Computed values

crystal & space group & system & theory & remark & result \\
\hline
aqueous-phase HF2⁻ attack cleaving the B–O linkage of a BF2-OSi(OH)3 cluster representing borosilicate glass & - & plus 3 explicit H2O, etchant conc. 1 M, proceeding associatively & ωB97M-V/C-PCM//B3LYP-D4 & this method missed its lab check; the change with temperature is unreliable; rough, as its top isn't a saddle; a lower path may exist & log10 of the per-bond transition state theory rate in s⁻¹ at 80 °C in 1 M etchant -3.6 \\
electron-impact ion-pair formation from gas-phase W(CO)(NO) producing W(NO)⁻ and CO⁺ & - & - & ωB97M-V//ωB97X-D3(BJ) & not checked against measurements; a ground state's spin is unsure; spin-contaminated & thermochemical threshold at 0 K 13.86 eV \\
a-InGaZnO4 (cooling rate 3 K/ps) & - & O atom (neighbours Ga at 1.82 Å (which has 4 O), Zn at 1.89 Å (3 O), In at 2.23 Å (6 O); 2.67 Å from the defect) at an O vacancy (charge 0; the missing O was bonded to 1 Ga and 2 Zn; nearest metals Zn at 1.5 Å, Ga at 1.7 Å, Zn at 1.9 Å, Zn at 3.2 Å and Zn at 3.5 Å), 1 eV broadening, energies calibrated against the measured ZnO peak & r2SCAN with a full core hole & such values missed their lab check; a learned potential made the glass & photon energy at which the O K-edge absorption cross section first reaches 0.25 Mb 531.80 eV; O K-edge XAS centroid (528–548 eV) 538.67 eV; energy of the 1st of 4 peaks in the oxygen K-edge X-ray absorption spectrum 534.1 eV; photon energy of O K-edge absorption peak 2 of 4 538.0 eV; oxygen K-edge NEXAFS peak position (3rd peak out of 4) 541.3 eV; O K-edge XAS peak position (4th of 4 peaks) 547.0 eV \\
wurtzite-type Ga0.75Sc0.25N with yttrium substituted on 4.17% of the cation sites & - & zero stress, single Ga34Sc12Y2N48 SQS, homogeneous polarization switching via the nonpolar h-BN-like phase & DFT-LDA & the same calculation in r2SCAN+rVV10 missed its lab check; real films switch at far lower fields & E_c,int from the path's maximum slope, forward direction 22.0 MV/cm; intrinsic coercive field from max. dE/dP along the path, backward switching 21.8 MV/cm \\
isolated neutral Rb–Rb atom pair & - & most stable electronic state found, E = 0 for the dissociated atoms & scalar-relativistic MP2 & not checked against measurements & potential energy of interaction with the atoms 0.3 Å apart 8714.8 eV; potential energy of interaction with the atoms 0.35 Å apart 5883.1 eV; potential energy of interaction with the atoms 0.4 Å apart 4077.2 eV; potential energy of interaction with the atoms 0.45 Å apart 2949.9 eV; potential energy of interaction with the atoms 0.5 Å apart 2203.5 eV; potential energy of interaction with the atoms 0.6 Å apart 1184.8 eV \\
RuAl (CsCl-type) Σ7(321)[-111] STGB with Si substituted for Ru & - & 1.0 solutes per nm² of boundary & r2SCAN meta-GGA & not checked against measurements & energy of segregation from the same kind of site in bulk RuAl to the most stable site (negative if bound) -1.16 eV \\
isolated neutral Ir–Hg atom pair & - & most stable electronic state found, E = 0 for the dissociated atoms & scalar-relativistic LDA & not checked against measurements; lacks spin-orbit coupling, which matters here & potential energy of interaction with the atoms 2 Å apart 2.029 eV; potential energy of interaction with the atoms 2.2 Å apart -0.367 eV; potential energy of interaction with the atoms 2.4 Å apart -1.074 eV; potential energy of interaction with the atoms 2.6 Å apart -1.232 eV \\
the reaction SiCl2N(C(CH3)(NCH(CH3)2))(CH(CH3)2)* → iPr-amd* + SiCl2* on Ni/Si-terminated NiSi(111) & - & iPr-amd: N,N'-diisopropylacetamidinate & rev-vdW-DF2 & this method missed its lab check & E_TS − E_IS, with the adsorbed reactant as initial state 0.95 eV \\
fluorine-modified α-Al2O3(0001) (0.7 O/nm² of the bare surface replaced, each by 2 F) & - & reaction O(surface) + F2(g) → 2 F(surface) + 1/2 O2(g), surface area of 1.37 nm² per cell & HSE06//r2SCAN+rVV10 & not checked against measurements & avg. reaction energy, zero to current coverage -5.63 eV \\
isolated neutral Mn–Re atom pair & - & b = 0 trajectory on the lowest electronic state found, as a function of relative translational energy & scalar-relativistic MP2 & not checked against measurements; lacks spin-orbit coupling, which matters here; less sure, as one determinant describes the pair poorly; far from CCSD(T), as second order isn't enough & minimum approach distance at an energy of 3 eV 1.932 Å \\
Ru(0001) (clean surface) & - & RuO4 adsorbed on a full inhibitor layer of hexanethiol (bound by HexSH → C6H13S* + ½ H2; 5.7 per nm²), less one molecule per cell,, A = 1.57 nm² per cell & transition-state theory on optB88-vdW//r2SCAN+rVV10 & not checked against measurements; with estimated vibrations & Arrhenius parameter E_a of molecular desorption at 250 °C 3.72 eV; base-10 logarithm of the rate constant for desorption of the intact molecule in s⁻¹ at 150 °C -26.6; base-10 logarithm of the rate constant for desorption of the intact molecule in s⁻¹ at 250 °C -18.1; base-10 logarithm of the rate constant for desorption of the intact molecule in s⁻¹ at 350 °C -12.4 \\
missing silicon atom on the C49 HfSi2(001) surface terminated by a mixed hafnium–silicon layer & - & unreconstructed & r2SCAN meta-GGA & not checked against measurements; this ideal face wouldn't be stable in equilibrium & Vineyard prefactor for hopping across [100] 38 THz; TS imaginary frequency, magnitude, across [100] 2.5 THz \\
alpha-quartz SiO2 & P3221 & Hf on Si's site next to interstitial O, charge 0, atom: O with 1 O at 1.54 Å, 1 Si at 1.69 Å and 1 Hf at 2.14 Å, bonded to the defect's own O & r2SCAN meta-GGA & - & ground-state q_Bader(O) -0.87 e; defect-induced change in the Bader charge on oxygen 0.75 e \\
hydrogenated amorphous SiC with 42 atomic percent hydrogen (simulated as Si40C44H60) & - & reaction Si-CH3 + H2 → Si-H + CH4 of one molecule with one Si-CH3 bond, at a representative 1.88 Å Si–C bond, with the attacked Si coordinated by 4 C, and the leaving C by 3 H and 1 Si at 106°, 108° and 120° to that bond & r2SCAN+rVV10 & barely checked against measurements; the glass is a bond-switching model; other bonds change too; probably about 0.2 eV too low, to judge by coupled cluster on molecules & energy of the transition state with respect to the separated reactants (free molecule and glass) 2.97 eV; activation energy relative to the molecule's lowest-energy state next to the bond 2.84 eV \\
amorphous Si3N4 with 4.3×10¹⁴ cm⁻² NH2 and 4.3×10¹⁴ cm⁻² NH & - & reaction N-H* + Hf(NEtMe)4 → N-Hf(NEtMe)3* + HNEtMe (Hf(NEtMe)4 = tetrakis(ethylmethylamido)hafnium) at a full inhibitor layer of acetylacetone (enol) (bound by Hacac + NH2* → C5H7O2* + NH3; 3.4 per nm²), lateral cell area 1.16 nm², under 10 Pa of gas & transition-state theory on optB88-vdW//r2SCAN+rVV10 & not checked against measurements; from a constrained structure, not a true saddle; its edge-sharing tetrahedra may be unusually reactive; one patch of a glass that a learned potential made; the slab has a lower form; with estimated vibrations & log10 k_fwd (k_fwd in s⁻¹, adsorbed reactant) at 250 °C -62.2 \\
Si0.5Ge0.5(100)-(2×1), with one H on each dimer atom & - & band of the rock of CH3 bonded to Si (mixed with the antisymmetric Si-C stretch of CH3 bonded to Si; the 3rd highest in wavenumber of 3 such; 3 modes per cell) at the reacting site after the step Si-H* + SiMe3(NMe2) → Si-SiMe3* + HNMe2, 1.2 nm² cell & DFT (PBEsol) & not checked against measurements; one random arrangement of the alloy; the product may have lower forms & surface-normal component of the infrared intensity per cell 0.2 km/mol \\
amorphous In-Ga-Zn-O (In:Ga:Zn = 3:1:1) & - & O atom (bonded to 1 In, 1 Ga and 1 Zn; 2.92 Å from the defect) at an O vacancy holding one H (charge +1; as H on metal; the missing O was bonded to 1 In and 3 Zn; nearest metals Zn at 2.0 Å, Zn at 2.1 Å, Zn at 2.4 Å, In at 2.5 Å and In at 3.0 Å) & HSE06 on r2SCAN geometries & such values missed their lab check; a learned potential made the glass & ¹⁷O quadrupolar coupling constant C_Q 4.88 MHz \\
As1 B1 & F-43m, no. 216 & undissociated screw dislocation, Burgers vector 1/2⟨110⟩, line along ⟨110⟩, core structure: shuffle set, in the middle of a six-membered ring, dipole array with cores 17 Å apart & HSE06 on r2SCAN geometries & the same calculation in r2SCAN missed its lab check; the lowest core is split in two, so its energy depends on the cell & relative core energy ΔE_core (vs the r2SCAN ground-state core) 0.374 eV/Å \\
Pd1 Si1 Zr1 & Pnma, no. 62 & DFT-r2SCAN optimised structure, b_0 < a_0 < c_0 & HSE06 hybrid DFT & its Fermi surface is small, so slight doping could change this greatly & ⟨v_F⟩ 4.20 ×10⁵ m/s \\
CH2CHCH adsorbed on Si-terminated Mo5Si3(110) & - & - & RPBE//rev-vdW-DF2 & the same calculation in rev-vdW-DF2 missed its lab check & formation energy ΔE_f with respect to gaseous CH4 and H2 3.59 eV \\
the aqueous cleavage of the Si-O bond of Si(OH)3-OSiH3 (a cluster model of SiO2) by HF & - & 1 further explicit water, etchant at 1 mol/L, associative path & ωB97M-V/SMD//B3LYP-D4 & this method missed its lab check & ΔE_el(separated reactants → reactant complex) -25.7 kJ mol⁻¹; electronic energy of the first saddle point (Si–F bond making with 2 H transfers) relative to the separated-reactant asymptote 16.4 kJ mol⁻¹; electronic energy of the first intermediate (adduct) relative to the separated reactants -36.2 kJ mol⁻¹; electronic energy of the transition state involving 2 hydrogen transfers (TS2) referenced to the infinitely separated reactants 4.2 kJ mol⁻¹; electronic energy of the second intermediate (adduct) relative to the isolated reactants -20.6 kJ mol⁻¹; ΔE(TS3, Si–O cleavage) relative to isolated reactants -19.8 kJ mol⁻¹ \\
gaseous SiCpF2⁻ & - & singlet, rearranged, anion of: (cyclopentadienyl)difluorosilicon & ωB97X-D3(BJ) & - & zero-point energy correction 2.391 eV \\
Mo & - & Cu_Mo center & DFT (PBEsol) & this method missed its lab check & diagonal component of the isotropic elastic dipole tensor, P_11 = P_22 = P_33 (positive for lattice expansion) -5.3 eV \\
gaseous RuCl(OH) & - & name: chloro(hydroxo)ruthenium & ωB97M-V//ωB97X-D3(BJ) & - & contribution of ruthenium 4d atomic orbitals to the molecular orbital that loses an electron on vertical ionization 100 %; root-mean-square radius of the orbital emptied on vertical ionisation 1.0 Å \\
W/TiN/W trilayer of bcc W(110) and N-terminated rock-salt TiN(111), 3 atomic planes thick & - & bottom-up, matched 10:9:10 in-plane cells, ≤ 1.3% lattice strain, aligned close-packed directions & DFT (PBEsol) & the same calculation in r2SCAN missed its lab check; an idealized interface & W_a of the upper W/TiN interface 4.90 J/m2 \\
water-induced Si-C bond scission in the Si(OH)3-CH2SiH3 cluster model of SiC or SiCO in aqueous solution & - & microsolvated by 4 additional waters, in pure water, associative channel & r2SCAN-D4/SMD//B3LYP-D4 & this method missed its lab check; the change with temperature is unreliable & base-10 logarithm of the per-bond Eyring rate (s⁻¹) in neat water at 80 °C -13.1; base-10 logarithm of the per-bond Eyring rate (s⁻¹) in neat water at 160 °C -10.3 \\
Al/Cl co-substituted rutile TiO2 (1 Ti-site Al and 1 O-site Cl per 16 f.u.) & - & most stable configuration found, cell and ions fully relaxed, Cm symmetry, ideal rutile axes (a ≤ b) & DFT (PBEsol) & not checked against measurements; the rutile cell can't hold a distortion that may lower it; the cell is polar, so this may be a frozen ferroelectric's response; undoped rutile TiO2 comes out much too soft; includes local shifts around the defects & point-charge polarization with formal ionic charges 5.6 μC cm⁻² \\
gaseous Sn(allyl)2 & - & name: bis(allyl)tin & ωB97M-V//ωB97X-D3(BJ) & not checked against measurements & vertical IE 7.69 eV; adiabatic ionisation energy to the rearranged cation 7.17 eV; adiabatic electron affinity EA_ad (anion undergoes rearrangement) 0.71 eV; vertical detachment energy of the rearranged negative ion 1.20 eV \\
adsorbate-free Pt(111) surface & - & ordered monolayer of the thiol C12H10S (R-SH → RS* + ½ H2, R = biphenyl-4-yl), molecular coverage 4.28 nm⁻², 2 per periodic cell & optB88-vdW on rev-vdW-DF2 geometries & not checked against measurements; noisy by about 0.05 eV & work function Φ of the uncoated substrate 5.99 eV \\
V & Im-3m, no. 229 & O_i center, most favorable site, O 6-fold coordinated to V, μ_O referenced to H2O consumed and H2 formed & r2SCAN meta-GGA & this method missed its lab check on heats of solution; run without spin, though r2SCAN would give the crystal moments & solution energy E_sol excluding zero-point energy -2.31 eV; E_sol (with ZPE) -2.52 eV \\
a-Si4O5N2 & - & one N2 molecule, at the bottleneck of one cell, ring of 7 Si, 3 N and 4 O atoms, centered 2.18 Å from the nearest atom of the unperturbed glass, shortest contact N–O 2.36 Å & r2SCAN on r2SCAN+rVV10 geometries & not checked against measurements; a learned potential made the glass & activation energy for permeation, from the gas phase to the top of the easiest path through the glass 2.56 eV; overall diffusion barrier along the optimal minimum-energy path (MEP) through the glass, referenced to the lowest-energy site 2.38 eV \\
one Sb atom on free-standing monolayer GaS with one S vacancy in the upper face & - & - & rev-vdW-DF2 on r2SCAN+rVV10 geometries & the same calculation in r2SCAN+rVV10 missed its lab check; may not be converged & binding energy at the global-minimum site with respect to the free atom, positive if bound 2.67 eV; energy of the transition state for crossing the sheet, with the free atom as zero 0.92 eV; ΔE at the most stable site, relative to an adatom on the defect-free sheet -2.45 eV; energy change from an adatom on the pristine sheet to the transition state for crossing the sheet 1.14 eV \\